{"formula": "clean (111) surface of iridium", "case": "surface Ir atom (bonded to 9 Ir, and to C of the adsorbate; 0.2 Å above the adsorbate-free surface's top heavy atom) beside intact adsorbed Mo(CO)6, areal coverage of 0.98 per square nanometer", "xc": "PBEsol ΔSCF on r2SCAN+rVV10 geometries", "remark": "its lab check passed, but had no case like this; at best metastable, as a reacted form is lower", "Ir 4f7/2 XPS peak position on a Fermi-referenced binding-energy scale calibrated with one measured line [eV]": 60.74, "ΔEB(Ir 4f7/2) relative to the substrate line [eV]": -0.07}